Calculated properties

1. AgCu3V6 (#38): r2SCAN meta-GGA mean interatomic distance between silver and its 14 nearest neighbouring atoms 2.775 Å
2. Co6CuAg2Al6 (Fmmm): GGA-PBEsol mean interatomic distance between silver and its 14 nearest neighbouring atoms 2.856 Å
3. Ti4Cu3Ag3 (Amm2): r2SCAN meta-GGA (remark: not the ground state) mean interatomic distance between silver and its 14 nearest neighbouring atoms 2.935 Å